initially clean Ge(100)-p(2×2) with buckled dimers after adsorption of 9.4 S atoms per nm², lateral cell area of 1.28 nm² by rev-vdW-DF2//r2SCAN+rVV10 (remark: a rebuilt layer, which a real surface needn't reach; r2SCAN+rVV10 missed its lab check on level shifts) -> vacuum level offset between the modified and unmodified surfaces (modified minus unmodified), referenced to the bulk-like region of the slab 1.31 eV
second intermediate in the aqueous cleavage of the Ge-N bond of GeF3-NH2 (a cluster model of the oxidised surface of a nitride of Ge) by OH⁻, 3 further explicit waters, etchant at 1 mol/L, associative path; at this point: adduct by B3LYP-D4/C-PCM -> Ge-N bond distance (bond to the leaving group) 1.899 Å
decomposition of IrCl(CO)₃* to IrCl(CO)₂* + CO* on CH₃CH(CH₂)CH₃-covered Al/Ir-terminated IrAl(110) at 2.0 CH₃CH(CH₂)CH₃/nm², simulation cell of 1.02 nm² in the surface plane by harmonic transition-state theory on rev-vdW-DF2 (remark: this method missed its lab check on clean surfaces' barriers; may be too fast, as any rise to the separated fragments isn't counted; further bonds break past the saddle) -> log10 of the reactive sticking coefficient at 300 °C, neglecting site blocking by the layer 0.0
a single Au adatom on Ag(111) under 1.5% of biaxial tension by transition-state theory on r2SCAN+rVV10 (remark: not checked against measurements) -> single-path hopping rate in the most favorable direction at 25 °C 4.3e+10 s⁻¹
wurtzite GaN (P63mc), Fe on Ga's site next to interstitial N, charge 0, spin 2, about Cs symmetry, nucleus: Ga with 4 N at 1.94 to 1.96 Å, 3.18 Å from the atom with the most spin by r2SCAN on HSE06 geometries (remark: the isotropic part lacks core polarization; in a test radical the isotropic part was over 25% off the all-electron value) -> ⁶⁹Ga isotropic hyperfine coupling 1.93 MHz, ⁶⁹Ga anisotropic hyperfine parameter b (A∥ = a + 2b) 0.72 MHz
BiSbTe3 (P2/m), interstitial As, an ordered alloy by r2SCAN+rVV10 with HSE06 band edges (remark: a lower state may be missing; a further charge may be stable; this method missed its lab check) -> highest stable charge state 3 e, minimum stable charge state -1 e
amorphous multicomponent oxide with In, Ga and Zn cations in a mole ratio of 3:2:1, In atom (bonded to 6 O; 3.84 Å from the defect) at an O vacancy holding two H (charge 0; as two H on metals; the missing O was bonded to 1 In, 1 Ga and 1 Zn; nearest metals Ga at 1.8 Å, Zn at 1.9 Å, In at 2.2 Å, Ga at 3.2 Å and Ga at 3.5 Å) by LAK on r2SCAN geometries (remark: such values missed their lab check, which had only other elements; a learned potential made the glass) -> ¹¹⁵In NQCC (C_Q) -196 MHz
amorphous multicomponent oxide with In, Ga and Zn cations in a mole ratio of 1:4:1, O atom (bonded to 1 In and 2 Ga; 2.68 Å from the defect) at interstitial H (charge -1; as a hydroxyl; nearest metals Ga at 2.4 Å, Ga at 2.5 Å, In at 2.5 Å, Ga at 3.3 Å and Ga at 3.5 Å) by r2SCAN (remark: not checked against measurements; a learned potential made the glass; the structure isn't a minimum in HSE06; metals trap two of the electrons, and in HSE06 such forms are almost never as stable as charge +1; includes a lasting rearrangement of the glass; without the cell's charged background, about 0.2 eV higher per unit of positive charge; with the core hole its sign may differ) -> initial-state O 1s core-level binding energy shift relative to the O average in the defect-free film 0.45 eV, defect-induced initial-state shift in the O 1s binding energy of the same atom -0.01 eV
polar orthorhombic (Pca21) ZrO2 with Ce on 12.5% of the cation sites, (111) film at +2% biaxial strain, one quasi-random Zr28Ce4O64 cell by r2SCAN (remark: not checked against measurements) -> calculated energy gap (counting any defect levels) 2.20 eV
bare TiN(100) slab, one impact of a neutral 25 eV Cl atom, perpendicular impact, aimed 1.08 Å laterally from a surface N at the very top and 1.12 Å from a Ti atom 0.2 Å beneath the top, 0 K slab, at the instant of greatest force on the projectile by r2SCAN molecular dynamics (remark: the total energy wasn't well conserved; one trajectory, not a mean) -> projectile KE 10.60 eV
step in which adsorbed C₂H₄ and adsorbed O react to give adsorbed CH₂CH and adsorbed OH on Rh(100) by RPBE//rev-vdW-DF2 (remark: not checked against measurements) -> reaction energy with each species adsorbed separately -0.15 eV
the gas-phase ligand exchange Ti(CH3)F3 + Al(CH3)3 → Ti(CH3)2F2 + Al(CH3)2F by ωB97X-D3(BJ) -> internuclear separation of the reacting Ti–F bond in the first reactant 1.75 Å, Mayer bond order of the first reactant's reacting titanium–fluorine bond 0.96, q(Ti) (Hirshfeld, reactant 1) 0.74 e, reacting Al-C bond distance in reactant 2 1.96 Å, Mayer bond order of the reacting Al-C bond in the second reactant 1.05, Hirshfeld atomic charge q(Al) in the second reactant 0.59 e
zircon-type HfSiO₄, B-B pair (B(Si)–B(Si)), charge -1, spin 1/2, about C1 symmetry, nucleus: O with 1 B at 1.44 Å and 2 Hf at 2.13 to 2.21 Å, 2.48 Å from the atom with the most spin by HSE06 (remark: this charge is never the stable one) -> ¹⁷O A-tensor eigenvalue of smallest magnitude 4.07 MHz, principal component of A(¹⁷O) with the second-largest magnitude 4.22 MHz, principal component of A(¹⁷O) with the largest absolute value -22.1 MHz, core-polarization contribution to the ¹⁷O isotropic hyperfine coupling constant 7.13 MHz
Sr-Ta co-doped Pbcn Hf₀.₅Zr₀.₅O₂ (6.25 cat.% Sr, 12.5 cat.% Ta), no applied stress, one SQS realization with cell contents Hf₁₃Zr₁₃Ta₄Sr₂O₆₄ by HSE06 on r2SCAN+rVV10 geometries (remark: not checked against measurements) -> energy difference from the polar Pca2_1 phase, E − E(Pca2_1) -10.4 meV per formula unit
hydroxylated α-Al2O3(0001), with 15.3 bridging OH per nm², reaction O-H* + O-SiH(NMe2)2* → (O)2SiH(NMe2)* + HNMe2 (later ligand exchange; following O-H* + SiH(NMe2)3 → O-SiH(NMe2)2* + HNMe2; the grafted Si is bonded to one O of the surface), 1.37 nm² cell by rev-vdW-DF2//r2SCAN+rVV10 (remark: not checked against measurements; other bonds change too; the by-product is still bonded) -> reaction energy ΔE before by-product desorption, products adsorbed 0.21 eV, ΔE_des of the gaseous product 0.40 eV
amorphous multicomponent oxide with In, Ga and Zn cations in a mole ratio of 1:2:1, Zn atom (bonded to 3 O and 1 H; to 4 O without the defect; 1.77 Å from the defect) at an O vacancy holding two H (charge +2; as one H on metal and a hydroxyl; the missing O was bonded to 1 In, 1 Ga and 1 Zn; nearest metals Zn at 1.9 Å, Ga at 2.1 Å, In at 2.9 Å, Ga at 3.3 Å and Ga at 3.3 Å) by r2SCAN (remark: not checked against measurements; a learned potential made the glass; without the cell's charged background, about 0.2 eV higher per unit of positive charge; with the core hole its sign may differ) -> initial-state Zn 1s core-level binding energy shift relative to the Zn average in the defect-free film 0.53 eV, defect-induced initial-state shift in the Zn 1s binding energy of the same atom 0.98 eV